First-principles data

We ran r2SCAN meta-GGA on the (0001) surface plane of NiAs-type PdSb (top layer half a layer of Sb, then Pd) and found that its vacuum work function is 4.8 eV.